First-principles data

r2SCAN+D4 predicts that monoclinic As$_2$Te$_3$ (P2$_1$/c) (elements: metals) has a lowest antisite pair formation energy of 0.50 eV. r2SCAN predicts that tetragonal Mn$_5$B$_2$As (I4/mcm) (elements: metals) has a lowest antisite pair formation energy of 2.22 eV. r2SCAN predicts that tetragonal BaAl$_4$ (I4/mmm) (remark: another defect is cheaper) has a lowest antisite pair formation energy of 4.18 eV. r2SCAN+U predicts that Ca2Fe6O11 (R32) (elements: metals) has a lowest antisite pair formation energy of -0.93 eV. r2SCAN predicts that FeB-type YNi (Pnma) (elements: metals) (remark: another defect is cheaper) has a lowest antisite pair formation energy of 4.22 eV. r2SCAN predicts that hexagonal CeNi$_5$ (P6/mmm) (elements: metals) (remark: another defect is cheaper) has a lowest antisite pair formation energy of 4.56 eV. r2SCAN predicts that TbMnSi (P4/nmm) (elements: metals) has a lowest antisite pair formation energy of 2.77 eV. r2SCAN+rVV10 gives VTe2 (P-3m1) (remark: another defect is cheaper) a lowest antisite pair formation energy of 4.31 eV. r2SCAN+rVV10 gives W3Te2Se4 (Cm) (elements: metals) a lowest antisite pair formation energy of 7.63 eV. r2SCAN predicts that NaNbTe2 (No. 194) (elements: metals) has a lowest antisite pair formation energy of 3.96 eV. r2SCAN gives tetragonal Co$_2$Ni$_5$Si (P4/mmm) (elements: metals) a lowest antisite pair formation energy of 0.15 eV. r2SCAN predicts that orthorhombic YScGa$_3$ (Cmcm) has a lowest antisite pair formation energy of 0.57 eV.